DFT results

1. MnFe2Co (F-43m): GGA-PBE max. atomic moment 2.56 μ_B, μ_0M_s 2.05 T, abs(P(EF)) 74 %, energy of the lowest non-ferromagnetic order relative to the ferromagnetic state 91 meV per magnetic atom
2. TlLuF4 (thallium lutetium fluoride) (R-3m, rhombohedral): GGA-PBE heat of formation -3.2 eV atom⁻¹
3. NaFe(SeO4)2 (C2/m, monoclinic): r²SCAN max. atomic moment 3.92 μ_B, μ_0M_s 0.00 T, energy of the lowest non-ferromagnetic order relative to the ferromagnetic state -13 meV per magnetic atom
4. Sr4PbO5 (P21/m): r2SCAN+rVV10 volume 17 Å³/atom